Simulation summary

r2SCAN gives an O atom (bonded to 1 In, 2 Ga and 1 Zn; 2.68 Å from the defect) at an O vacancy holding one H (charge +1; as H on metal; the missing O was bonded to 1 In, 1 Ga and 1 Zn; nearest metals Zn at 2.0 Å, Ga at 2.0 Å, In at 2.5 Å, Ga at 2.7 Å and Ga at 3.1 Å) in InGaZnO4 (amorphous) (remark: such values missed their lab check; a learned potential made the glass) an oxygen-17 quadrupolar coupling C_Q of -1.63 MHz and an electric field gradient asymmetry parameter of 0.87.